{"formula": "gaseous AsHBr2", "case": "name: dibromoarsine", "xc": "CCSD(T)//ωB97X-D3(BJ)", "remark": "not checked against measurements", "adiabatic ionization energy [eV]": 9.67, "vertical electron affinity [eV]": 0.32, "adiabatic electron affinity [eV]": 1.90, "anion vertical detachment energy [eV]": 3.80}
{"formula": "interstitial F at the coincidence interface of Si-terminated CoSi2(111) with N-terminated WC-type TaN(0001)", "case": "one solute atom per 0.86 nm², matched at 7:12 surface cells, rotated by 10.9°, TaN strained by -2.2% and -2.2%", "xc": "RPBE", "remark": "the same calculation in r2SCAN missed its lab check; an idealized interface, with no sites tried inside the TaN; a lower structure may exist; the clean interface may be only metastable; the fracture surfaces are metastable; the conductor would break within itself first", "Rice-Wang change in the work of separation per solute atom (negative if embrittling) (solute on the TaN fracture surface) [eV]": -2.94}
{"formula": "alpha-Al2O3", "sg": "R-3c", "case": "N on O's site next to a vacancy of O, charge +2, spin 1/2, about C1 symmetry, nucleus: O with 4 Al at 1.87 to 1.96 Å, 2.57 Å from the atom with the most spin", "xc": "r2SCAN on HSE06 geometries", "quadrupole coupling eQVzz/h of ¹⁷O [MHz]": 2.38, "net spin on the atom (in its Voronoi cell) [electrons]": 0.032}
{"formula": "substitutional Ta (on Ti) at the (011) twin interface in Strukturbericht C54 TiSi₂", "case": "3.53 solute atoms per nm², with a the shortest axis and c the longest", "xc": "LAK + Landauer transport", "remark": "the same calculation in r2SCAN missed its lab check on pure metals' clean boundaries; the solute hardly binds there; the solute's site lies off the boundary plane; may not be converged", "specific resistance added to the clean boundary's [fΩ m²]": 0.263, "specific resistance [fΩ m²]": 1.08, "mean electron reflection probability [%]": 39.9, "Landauer conductance per area [×10¹⁵ S/m²]": 0.3701}
{"formula": "amorphous SiO₂ surface carrying 4.1 × 10¹⁴ OH/cm²", "case": "band of the bend of OH bonded to Si (mixed with the Si-O stretch of OH bonded to Si; motion of the slab's own bonds; one mode per cell) at the reacting site before the step O-H* + SiMe3(OEt) → O-SiMe3* + EtOH, 1.5 nm² cell", "xc": "r2SCAN+rVV10", "remark": "not checked against measurements; one small patch, and a learned potential made the glass; less sure, as it couples to atoms that were held", "infrared intensity (per cell, field normal to the surface) [km/mol]": 69}
{"formula": "first transition state in the aqueous cleavage of the Si-O bond of SiH3-OSiH3 (a cluster model of hydrogen silsesquioxane) by HF with H3O⁺", "case": "3 further explicit waters, etchant at 1 mol/L, its parts already together, associative path; at this point: Si-F forms and 2 H transfers", "xc": "ωB97M-V/SMD//B3LYP-D4", "Si-O Wiberg bond order (bond to the leaving group)": 0.54, "intrinsic atomic orbital charge on the central Si [e]": 1.00, "intrinsic atomic orbital charge on the leaving O [e]": -0.99, "Si-F Wiberg bond order (forming bond)": 0.25}
{"formula": "bare monoclinic HfO2(001)", "case": "surface Hf atom (bonded to 6 O; 0.9 Å below the adsorbate-free surface's top heavy atom) beside reacted H2S (split into SH (on Hf) and H (on O)), coverage 0.95 per nm²", "xc": "PBEsol ΔSCF on r2SCAN+rVV10 geometries", "remark": "its lab check passed, but had no case like this; the surface is metastable, as it has a lower form; its calibration, in a metal, may not carry over; other products may be lower; less sure for a transition metal in a compound", "core-level Hf 4f7/2 binding energy (from the vacuum level of the adsorbate-free surface, calibrated to one measured line) [eV]": 21.82}
{"formula": "reaction IrI₃(a) → IrI₂(a) + I(a) on IrSi(011), Si termination, b < a < c axis convention", "xc": "optB88-vdW//rev-vdW-DF2", "remark": "the same calculation in rev-vdW-DF2 missed its lab check", "activation barrier from the adsorbed reactant [eV]": 0.34}
{"formula": "adlayer of CH₂CHCH₂ on the Si termination of CoSi₂(111)", "case": "1.12 nm² cell", "xc": "optB88-vdW//rev-vdW-DF2", "remark": "not checked against measurements; the surface itself rearranges; the thin slab's top layer has slid", "mean formation energy per adsorbate (4.5 per nm², against CH4(g) and H2(g)) [eV]": 2.65, "mean formation energy per adsorbate (5.4 per nm², against CH4(g) and H2(g)) [eV]": 2.72, "mean formation energy per adsorbate (6.3 per nm², against CH4(g) and H2(g)) [eV]": 2.76, "mean formation energy per adsorbate (8.1 per nm², against CH4(g) and H2(g)) [eV]": 2.88}
{"formula": "PPd₅Zn", "sg": "P4/mmm, no. 123", "xc": "r2SCAN + spin-orbit coupling + Boltzmann transport", "remark": "the same calculation in r2SCAN missed its lab check", "electron mean free path at 295 K, as ρλ over the phonon-limited resistivity (along a) [nm]": 13.3, "electron mean free path at 295 K, as ρλ over the phonon-limited resistivity (along c) [nm]": 11.3, "current-weighted electron mean free path at 295 K (along a) [nm]": 14.4, "current-weighted electron mean free path at 295 K (along c) [nm]": 12.0}
{"formula": "carbon-doped SiGe (F-43m) with a dopant concentration of 7.3×10²⁰ atoms/cm³ (3.12% of the germanium replaced)", "case": "ordered alloy, periodic array of neutral dopants, at the undoped r2SCAN lattice, no spin-orbit coupling", "xc": "r²SCAN", "remark": "not checked against measurements", "number of free carriers per dopant in the host's bands": 0.00}
{"formula": "otherwise bare Si(001)-(2×1)", "case": "reaction BCl* → B* + Cl* (decomposition of an adsorbed fragment; the group's Cl moves to a surface Si atom that is two bonds from its site) bridging the two atoms of one dimer (Si and Si), 2.36 nm² cell", "xc": "r2SCAN+rVV10", "remark": "not checked against measurements", "reaction energy [eV]": 0.55}
{"formula": "the reaction Al(CH3)3* → Al(CH3)2* + CH3* on Al/Ni-terminated NiAl(110) precovered with 22.4 Ni per nm²", "case": "0.94 nm² cell", "xc": "harmonic transition-state theory on optB88-vdW//rev-vdW-DF2", "remark": "the same calculation in rev-vdW-DF2 missed its lab check on clean surfaces' barriers; the surface itself rearranges; may be too fast, as any rise to the separated fragments isn't counted", "log10 of the reaction probability per collision from the gas (300 °C)": 0.0}
{"formula": "HfSiO4", "sg": "I41/amd", "case": "Ga on Si's site", "xc": "r²SCAN", "Bader charge of the Ga atom (defect charge -1) [e]": 1.97, "Bader charge of the Ga atom (defect charge -3) [e]": 1.23}
{"formula": "gaseous AlHCl", "case": "name: chlorohydridoaluminium", "xc": "ωB97M-V//ωB97X-D3(BJ)", "remark": "not checked against measurements", "vertical ionization energy [eV]": 8.18, "vertical electron affinity [eV]": 1.20, "adiabatic electron affinity [eV]": 1.65, "anion vertical detachment energy [eV]": 1.97}
{"formula": "organosilicate glass (SiCOH) with CH2 as a quarter of its bridges (modelled as Si32C16O48H32)", "case": "reaction Si-O + H2O → Si-OH + H-O of one molecule with one Si-O bond, at one 1.63 Å bond picked as typical, with the attacked Si bonded to 2 O and 2 C, and the leaving O to 2 Si at an angle of 145° to the bond", "xc": "transition-state theory on r2SCAN+rVV10", "remark": "not checked against measurements; the glass is a bond-switching model; rough, as the saddle's unstable mode wasn't resolved; no tunnelling or back reaction", "log10 of the prefactor in s⁻¹ (including the zero-point term, 25 °C)": 11.6, "log10 of the rate constant in s⁻¹ (once the molecule is beside the bond, 400 °C)": -3.5, "log10 of the rate per bond in s⁻¹ (in equilibrium with the gas at 1 bar, 400 °C)": -6.4, "log10 of the prefactor in s⁻¹ (including the zero-point term, 400 °C)": 11.3, "log10 of the rate constant in s⁻¹ (once the molecule is beside the bond, 900 °C)": 2.7, "log10 of the rate per bond in s⁻¹ (in equilibrium with the gas at 1 bar, 900 °C)": -1.5}